DFT results

The (110) surface of YCu2O4 in C2/c (ending in half a plane of Cu over YO) was studied in r²SCAN, where its outward displacement of the outermost Cu atoms relative to the slab centre equals -0.23 Å. Within r²SCAN, the (101) facet of Ruddlesden-Popper K₃Cu₂F₇ (top layer half a plane of K, then F, K and F) is found to have an outward displacement of the outermost K atoms relative to the slab centre of -0.11 Å. Within r2SCAN+rVV10, the (110) surface of rock-salt LaAs in Fm-3m (ending in LaAs over LaAs) is found to have an outward displacement of the outermost La atoms relative to the slab centre of -0.15 Å and an outward displacement of the outermost As atoms relative to the slab centre of -0.06 Å. Within r²SCAN, the (001) facet of CrFeP in Pnma (top layer Cr, then P) is found to have an outward displacement of the outermost Cr atoms relative to the slab centre of -0.03 Å. Within r²SCAN, the (001) facet of TaRhP in Pnma (top layer Rh, then P) is found to have an outward displacement of the outermost Rh atoms relative to the slab centre of -0.18 Å. Within r²SCAN, the (101̄4) facet of YNiAl₄Ge₂ in R3̄m (top layer Al, then Al and Ge) is found to have an outward displacement of the outermost Al atoms relative to the slab centre of -0.23 Å. Within r²SCAN, the (101̄1) facet of hexagonal NiTe (top layer half a plane of Ni, then Te) is found to have an outward displacement of the outermost Ni atoms relative to the slab centre of -2.38 Å. Within r²SCAN, the (010) surface of Ca(N3)2 in Fddd (ending in 2 N over CaN2) is found to have an outward displacement of the outermost N atoms relative to the slab centre of -0.08 Å. Within r²SCAN, the (14-50) surface of Bi6ZrO12 in R-3 (ending in 2 O over 2 O and Bi6ZrO4) is found to have an outward displacement of the outermost O atoms relative to the slab centre of -0.59 Å. The (010) facet of YNiGa₄ in Cmcm (top layer half a plane of Ga, then Ga) was studied in r²SCAN, where its outward displacement of the outermost Ga atoms relative to the slab centre equals -0.23 Å. The (101̄7) facet of ilmenite-type LiNbO₃ in R3̄ (top layer O, then half a plane of Li, O and Nb₂O₂) was studied in r²SCAN, where its outward displacement of the outermost O atoms relative to the slab centre equals -0.08 Å. The (103) facet of BaMnBiF in P4/nmm (top layer Ba, then MnBiF) was studied in r2SCAN+rVV10, where its outward displacement of the outermost Ba atoms relative to the slab centre equals -0.30 Å. The (101̄2) facet of Zr₂Fe₃Si in P6₃/mmc (top layer Zr, then 2 Fe, Zr and Fe) was studied in r²SCAN, where its outward displacement of the outermost Zr atoms relative to the slab centre equals -0.22 Å. Within r2SCAN+rVV10, the (201̄) facet of Yb₂GeSe₄ in P2₁/m (top layer Yb, then 4 Se) is found to have an outward displacement of the outermost Yb atoms relative to the slab centre of -0.93 Å. Within r²SCAN, the (100) facet of Cr₃Pt in Pm3̄n (top layer half a plane of Cr, then Cr₂Pt) is found to have an outward displacement of the outermost Cr atoms relative to the slab centre of 0.08 Å. The (001) facet of Ca₃Al₂N₄ in P2₁/c (top layer N, then Ca) was studied in r²SCAN, where its outward displacement of the outermost N atoms relative to the slab centre equals -0.05 Å. Within r²SCAN, the (010) facet of Sr₂RhSbO₆ in P2₁/c (top layer 2 O, then Sr) is found to have an outward displacement of the outermost O atoms relative to the slab centre of -0.11 Å. The (121) facet of Pd₃PtS₄ in P4₂/m (top layer S, then S and Pt) was studied in r²SCAN, where its outward displacement of the outermost S atoms relative to the slab centre equals -0.09 Å. The (01-18) surface of Ti3MoC4 in R-3m (ending in Ti3MoC4 over Ti3MoC4) was studied in r²SCAN, where its outward displacement of the outermost Ti atoms relative to the slab centre equals -0.09 Å, its outward displacement of the outermost C atoms relative to the slab centre equals 0.03 Å and its outward displacement of the outermost Mo atoms relative to the slab centre equals -0.18 Å. Within r2SCAN+rVV10, the (101̄7) facet of SbSiSe₃ in R3̄ (top layer Se, then Se (out of SiSe), Si (out of SiSe), SbSe and Se) is found to have an outward displacement of the outermost Se atoms relative to the slab centre of 0.00 Å. Within r²SCAN, the (112) facet of CuO in P4₂/mmc (top layer CuO, then CuO) is found to have an outward displacement of the outermost Cu atoms relative to the slab centre of -0.13 Å and an outward displacement of the outermost O atoms relative to the slab centre of -0.04 Å. The (110) facet of Y₅Zn₄Al in P4/mmm (top layer Y₅Zn₄Al, then Y₅Zn₄Al) was studied in r²SCAN, where its outward displacement of the outermost Zn atoms relative to the slab centre equals -0.11 Å, its outward displacement of the outermost Al atoms relative to the slab centre equals -0.11 Å and its outward displacement of the outermost Y atoms relative to the slab centre equals -0.01 Å. Within r²SCAN, the (110) facet of Ta₂Ni₃S₈ in Pbam (top layer Ni, then S, S and Ta) is found to have an outward displacement of the outermost Ni atoms relative to the slab centre of -0.13 Å. Within r²SCAN, the (110) facet of chalcopyrite-type CuPN₂ (top layer N, then CuP) is found to have an outward displacement of the outermost N atoms relative to the slab centre of 0.26 Å. The (101̄0) facet of Nb₂CS MAX phase (top layer S (out of Nb₂S), then 2 Nb (out of Nb₂S) and 2 C) was studied in r²SCAN, where its outward displacement of the outermost S atoms relative to the slab centre equals -0.03 Å. The (110) surface of MnCuSb in F-43m (ending in half a plane of MnCuSb over MnCuSb) was studied in r²SCAN, where its outward displacement of the outermost Cu atoms relative to the slab centre equals -0.30 Å, its outward displacement of the outermost Mn atoms relative to the slab centre equals -0.57 Å and its outward displacement of the outermost Sb atoms relative to the slab centre equals 0.11 Å. Within r²SCAN, the (101̄1) facet of LuBiO₂ in R3̄m (top layer half a plane of Bi, then O) is found to have an outward displacement of the outermost Bi atoms relative to the slab centre of -0.20 Å. Within r²SCAN, the (100) surface of VCr2Ga in Ama2 (ending in half a plane of Cr over VCrGa, pattern: 1 of 2 that end so) is found to have an outward displacement of the outermost Cr atoms relative to the slab centre of -0.04 Å. Within r2SCAN+rVV10, the (101̄) facet of Sc₆Bi₅Te in C2/m (top layer Sc₆Bi₅Te, then Sc₆Bi₅Te) is found to have an outward displacement of the outermost Sc atoms relative to the slab centre of -0.20 Å, an outward displacement of the outermost Bi atoms relative to the slab centre of 0.21 Å and an outward displacement of the outermost Te atoms relative to the slab centre of 0.10 Å. Within r²SCAN, the (100) surface of K2BeF4 in Pnma (ending in KF over K) is found to have an outward displacement of the outermost F atoms relative to the slab centre of -0.02 Å and an outward displacement of the outermost K atoms relative to the slab centre of -0.19 Å. The (111) surface of TmIr2 in Fd-3m (ending in half a plane of Ir over Tm) was studied in r²SCAN, where its outward displacement of the outermost Ir atoms relative to the slab centre equals -0.07 Å. The (10-10) surface of YbAuIn in P-62m (ending in half a plane of YbAuIn over In) was studied in r²SCAN, where its outward displacement of the outermost Yb atoms relative to the slab centre equals -0.24 Å, its outward displacement of the outermost Au atoms relative to the slab centre equals -0.26 Å and its outward displacement of the outermost In atoms relative to the slab centre equals 0.18 Å.